First-principles data

Task: estimate the scalar-relativistic Hartree-Fock result for a free pair of neutral calcium and tungsten atoms (lowest state found, referenced to the free atoms) (remark: not checked against measurements; lacks spin-orbit coupling, which matters here).
Answer: interaction energy (1.6 Å apart) 15.26 eV, interaction energy (1.8 Å apart) 8.469 eV, interaction energy (2 Å apart) 5.061 eV, interaction energy (2.2 Å apart) 2.933 eV, interaction energy (2.4 Å apart) 1.560 eV and interaction energy (2.6 Å apart) 0.755 eV

Q: What does scalar-relativistic MP2 give for a free pair of neutral cobalt and germanium atoms (lowest state found, referenced to the free atoms) (remark: not checked against measurements; less sure, as one determinant describes the pair poorly)?
A: The interaction energy (1 Å apart) is 95.53 eV, the interaction energy (1.8 Å apart) is 0.239 eV and the interaction energy (2 Å apart) is -1.123 eV.

Q: What does scalar-relativistic ωB97M-V give for a free pair of neutral chlorine and copper atoms (lowest state found, referenced to the free atoms) (remark: not checked against measurements)?
A: The interaction energy (1.1 Å apart) is 37.37 eV, the interaction energy (1.2 Å apart) is 22.58 eV, the interaction energy (1.3 Å apart) is 12.78 eV, the interaction energy (1.4 Å apart) is 6.297 eV, the interaction energy (1.5 Å apart) is 2.086 eV and the interaction energy (1.6 Å apart) is -0.587 eV.

Q: What does scalar-relativistic LDA give for a free pair of neutral zinc and yttrium atoms (lowest state found, referenced to the free atoms) (remark: not checked against measurements)?
A: The interaction energy (1.2 Å apart) is 53.77 eV, the interaction energy (1.3 Å apart) is 35.58 eV, the interaction energy (1.4 Å apart) is 23.81 eV, the interaction energy (1.5 Å apart) is 16.07 eV, the interaction energy (1.6 Å apart) is 10.88 eV and the interaction energy (1.8 Å apart) is 4.907 eV.